First-principles data

At the PBEsol ΔSCF on r2SCAN+rVV10 geometries level, a surface Ta atom (bonded to 10 Ta, and to O of the adsorbate; 0.1 Å above the adsorbate-free surface's top heavy atom) beside reacted AlMe2(OiPr) (split into C5H12AlO (on Ta) and H (on Ta)) on bare (110)-oriented tantalum surface (surface coverage 0.81 nm⁻²) (remark: its lab check passed, but had no case like this; other products may be lower) shows an E_B(Ta 4f7/2) (E_F = 0, calibrated to one experimental line) of 22.08 eV and an E_B(Ta 4f7/2) − E_B(substrate Ta 4f7/2) of 0.52 eV.
At the PBEsol ΔSCF on r2SCAN+rVV10 geometries level, a Ta atom (in C6H18N3Ta; bonded to 3 N, and to 2 O of the surface) of the adsorbed product of the step O-H* + O-Ta(NMe2)4* → (O)2Ta(NMe2)3* + HNMe2 (earlier: Ta(NMe2)5 binds at O-H and loses NMe2 as HNMe2) on OH-terminated amorphous InGaZnO4 (6.9 OH nm⁻²) (surface coverage 0.86 nm⁻²) (remark: its lab check passed, but had no case like this; one small patch, and a learned potential made the glass; the surface is metastable, as it has a lower form; its calibration, in a metal, may not carry over; the product may have lower forms; less sure for a transition metal in a compound) shows a Ta 4f7/2 core-level binding energy (CLBE, from the surface's pre-adsorption vacuum level, aligned to one measured peak) of 29.75 eV.
According to RPBE ΔSCF on r2SCAN+rVV10 geometries, a Ta atom (in Cl4Ta; bonded to 4 Cl, and to 2 Co of the surface) of the adsorbed product of the step TaCl5 → TaCl4* + Cl* on bare (0001)-oriented cobalt surface (surface coverage 1.19 nm⁻²) (remark: its lab check passed, but had no case like this; its calibration, in a metal, may not carry over; the product may have lower forms; about the mean of a spin-split line; less sure for a transition metal in a compound) has an E_B(Ta 4f7/2) (E_F = 0, calibrated to one experimental line) of 23.89 eV.
At the HSE06 ΔSCF on r2SCAN+rVV10 geometries level, a Ta atom (in C6H18N3Ta; bonded to 3 N, and to 3 O of the surface) of the adsorbed product of the step O-H* + O-Ta(NMe2)4* → (O)2Ta(NMe2)3* + HNMe2 (earlier: Ta(NMe2)5 binds at O-H and loses NMe2 as HNMe2) on hydroxylated hexagonal La2O3(0001), with 10.0 OH per nm² (coverage 0.83 per nm²) (remark: its lab check passed, but had no case like this; one of several forms of this termination; the surface is metastable, as it has a lower form; its calibration, in a metal, may not carry over; the product may have lower forms; a little less sure, as it converged slowly; less sure for a transition metal in a compound) shows a Ta 4f7/2 core-level binding energy (CLBE, from the surface's pre-adsorption vacuum level, aligned to one measured peak) of 28.13 eV.